{"compound": "interstitial H near the Al2O3/GaN(0001) interface", "system": "in GaN, 5.1 Å from interface 2 on its N face (000-1) facing Al2O3, relaxed with 1 N bond(s) at charge +1 and 3 Ga bond(s) at charge -1", "method": "HSE", "remark": "one site in one model; a metastable level; this method missed its lab check", "transition level above valence band of GaN (0/-1) [eV]": 1.95, "transition level below conduction band of GaN (0/-1) [eV]": 1.26, "transition level above valence band of amorphous Al2O3 (0/-1) [eV]": 3.43, "transition level below conduction band of amorphous Al2O3 (0/-1) [eV]": 2.00}
{"compound": "O vacancy near the interface of SiO2 on the polar faces of GaN", "system": "1.2 Å inside the a-SiO2 layer, measured from interface 1 with the Ga-face (0001) of GaN, site bonded to 1 Ga atoms and 1 Si atoms", "method": "HISS", "remark": "one site in one model; a metastable level in HSE06; the same calculation in HSE06 missed its lab check", "transition level above valence band of GaN (+2/+1) [eV]": 3.07, "transition level above valence band of GaN (+1/0) [eV]": 2.73}